With transition-state theory on r2SCAN+rVV10, we obtain for HfI4 adsorbed on clean W(110) (lateral cell area 1.13 nm², under 10 Pa of gas) a log10 of the equilibrium site occupancy (fraction of sites) by the intact molecule at 250 °C, neglecting reactions of 0.0.